Q: What does r2SCAN give for AuGeLa4N (Cmcm)?
A: The percentage of solar radiation absorbed by an opaque slab is 51 %, the T_lum (film thickness 10 nm) is 33 %, the width of the hyperbolic region is 0.00 eV and the absorptive part ε2 of the interband dielectric function averaged from 800 to 2500 nm is 28.

Q: What does r2SCAN give for GaInO2 (R-3m)?
A: The percentage of solar radiation absorbed by an opaque slab is 64 %, the T_lum (film thickness 10 nm) is 32 %, the width of the hyperbolic region is 0.00 eV and the absorptive part ε2 of the interband dielectric function averaged from 800 to 2500 nm is 7.4.

Q: What does r2SCAN give for PaFeAsN (P4/nmm)?
A: The percentage of solar radiation absorbed by an opaque slab is 53 %, the T_lum (film thickness 10 nm) is 38 %, the width of the hyperbolic region is 0.00 eV and the absorptive part ε2 of the interband dielectric function averaged from 800 to 2500 nm is 21.

Task: estimate the r2SCAN result for CoHfP (Pnma).
Answer: percentage of solar radiation absorbed by an opaque slab 47 %, T_lum (film thickness 10 nm) 23 %, width of the hyperbolic region 0.00 eV and absorptive part ε2 of the interband dielectric function averaged from 800 to 2500 nm 29

Task: estimate the r2SCAN+rVV10 result for CuInTe3Ti (P21/m).
Answer: percentage of solar radiation absorbed by an opaque slab 54 %, T_lum (film thickness 10 nm) 28 %, width of the hyperbolic region 0.00 eV and absorptive part ε2 of the interband dielectric function averaged from 800 to 2500 nm 15

Q: What does r2SCAN+rVV10 give for SrRuGe (P4/nmm)?
A: The percentage of solar radiation absorbed by an opaque slab is 51 %, the T_lum (film thickness 10 nm) is 35 %, the width of the hyperbolic region is 0.00 eV and the absorptive part ε2 of the interband dielectric function averaged from 800 to 2500 nm is 25.

Q: What does r2SCAN give for CaMg2Sn2Sr (P3m1)?
A: The percentage of solar radiation absorbed by an opaque slab is 49 %, the T_lum (film thickness 10 nm) is 15 %, the width of the hyperbolic region is 0.00 eV and the absorptive part ε2 of the interband dielectric function averaged from 800 to 2500 nm is 3.6.

Q: What does r2SCAN+U give for MnO4Sb (I41md)?
A: The percentage of solar radiation absorbed by an opaque slab is 84 %, the T_lum (film thickness 10 nm) is 86 %, the width of the hyperbolic region is 0.00 eV and the absorptive part ε2 of the interband dielectric function averaged from 800 to 2500 nm is 3.9.

Q: What does r2SCAN give for AuSbY (P63/mmc)?
A: The percentage of solar radiation absorbed by an opaque slab is 49 %, the T_lum (film thickness 10 nm) is 20 %, the width of the hyperbolic region is 0.00 eV and the absorptive part ε2 of the interband dielectric function averaged from 800 to 2500 nm is 19.

Task: estimate the r2SCAN result for CuInS2 (P3m1).
Answer: percentage of solar radiation absorbed by an opaque slab 75 %, T_lum (film thickness 10 nm) 57 %, width of the hyperbolic region 0.00 eV and absorptive part ε2 of the interband dielectric function averaged from 800 to 2500 nm 2.4

Task: estimate the r2SCAN result for GaHfIrRu (F-43m).
Answer: percentage of solar radiation absorbed by an opaque slab 49 %, T_lum (film thickness 10 nm) 19 % and absorptive part ε2 of the interband dielectric function averaged from 800 to 2500 nm 18

Q: What does r2SCAN+rVV10 give for HgSeSn (Cmcm)?
A: The percentage of solar radiation absorbed by an opaque slab is 51 %, the T_lum (film thickness 10 nm) is 19 %, the width of the hyperbolic region is 0.00 eV and the absorptive part ε2 of the interband dielectric function averaged from 800 to 2500 nm is 9.3.